- GdZrSb (I4/mmm, tetragonal): r2SCAN+rVV10 Gd-projected spin moment magnitude from a calculation with spin-orbit coupling 7.25 μB, net spin moment with SOC 7.71 μB per formula unit
- cerium gallate (CeGaO₃) (Pnma): r2SCAN+U mean Ce Bader volume 16.6 Å3, mean Ga Bader volume 6.7 Å3, mean O Bader volume 11.7 Å3
- LaCu$_2$InSn (P4/nmm, tetragonal): r2SCAN meta-GGA mass density 7.76 g/cc
- TcHICl$_6$ (P1, triclinic): r2SCAN+rVV10 electron occupation of the 3p subshell per chlorine atom 5.3, chlorine 3p band centre (filled states only, valence band top at zero) -2.77 eV